Computed values

Q: What does ωB97M-V//PBE0-D3(BJ) give for the gas-phase reaction Ti(NMe2)2(OiPr)2 → Ti(NMe2)2(OiPr) + OiPr (remark: not checked against measurements; unsure, as CCSD(T) disagrees)?
A: The bond dissociation enthalpy at 298 K is 418.7 kJ mol⁻¹, the Gibbs free energy change of the reaction at 298 K and 1 bar is 358 kJ mol⁻¹, the Gibbs free energy change of the reaction at 500 K and 1 bar is 314 kJ mol⁻¹ and the Gibbs free energy change of the reaction at 700 K and 1 bar is 271 kJ mol⁻¹.

Task: estimate the ωB97M-V//PBE0-D3(BJ) result for the gas-phase reaction Sc(iPr)3 → Sc(iPr)2 + iPr (remark: not checked against measurements).
Answer: bond dissociation enthalpy at 298 K 270.8 kJ mol⁻¹, Gibbs free energy change of the reaction at 298 K and 1 bar 213 kJ mol⁻¹, Gibbs free energy change of the reaction at 500 K and 1 bar 172 kJ mol⁻¹ and Gibbs free energy change of the reaction at 700 K and 1 bar 133 kJ mol⁻¹

Task: estimate the ωB97M-V//PBE0-D3(BJ) result for the gas-phase reaction NiCp(allyl) → Ni(allyl) + Cp (remark: not checked against measurements; unsure, as CCSD(T) disagrees).
Answer: bond dissociation enthalpy at 298 K 368.1 kJ mol⁻¹, Gibbs free energy change of the reaction at 298 K and 1 bar 307 kJ mol⁻¹, Gibbs free energy change of the reaction at 500 K and 1 bar 265 kJ mol⁻¹ and Gibbs free energy change of the reaction at 700 K and 1 bar 223 kJ mol⁻¹

Q: What does ωB97M-V//PBE0-D3(BJ) give for the gas-phase reaction LaCp3(OH2) → LaCp3 + H2O (remark: not checked against measurements)?
A: The bond dissociation enthalpy at 298 K is 57.0 kJ mol⁻¹, the Gibbs free energy change of the reaction at 298 K and 1 bar is 23 kJ mol⁻¹, the Gibbs free energy change of the reaction at 500 K and 1 bar is -1 kJ mol⁻¹ and the Gibbs free energy change of the reaction at 700 K and 1 bar is -24 kJ mol⁻¹.

Task: estimate the ωB97M(2)//PBE0-D3(BJ) result for the gas-phase reaction Ru(PhEt)(tBu-dad) → Ru(PhEt) + tBu-dad (PhEt: ethylbenzene, tBu-dad: 1,4-di-tert-butyl-1,4-diazabutadiene) (remark: not checked against measurements; the functionals disagree widely).
Answer: bond dissociation enthalpy at 298 K 389.7 kJ mol⁻¹

Task: estimate the CCSD(T)//PBE0-D3(BJ) result for the gas-phase reaction SiCl3(OCH2CF3) → SiCl3 + OCH2CF3 (remark: not checked against measurements).
Answer: bond dissociation enthalpy at 298 K 495.8 kJ mol⁻¹

Q: What does CCSD(T)//PBE0-D3(BJ) give for the gas-phase reaction Ag(dmp) → Ag + dmp (dmp: 3-dimethylaminopropyl) (remark: not checked against measurements)?
A: The bond dissociation enthalpy at 298 K is 187.0 kJ mol⁻¹.

Task: estimate the ωB97M(2)//PBE0-D3(BJ) result for the gas-phase reaction TaCl(OiPr)4 → Ta(OiPr)4 + Cl.
Answer: bond dissociation enthalpy at 298 K 465.4 kJ mol⁻¹